DFT results

hydroxylated (-111) surface of monoclinic HfO2 (2.3 terminal OH/nm², 2.3 bridging OH/nm², 2.3 H2O/nm²), O atom (bonded to Ru; one of 2 alike) of intact adsorbed RuO4, coverage = 0.76/nm2 | r2SCAN+rVV10 (remark: a bond of the surface opens) | O-Ru bond distance: 1.70 Å | perpendicular height above the outermost heavy atom of the adsorbate-free substrate: 0.9 Å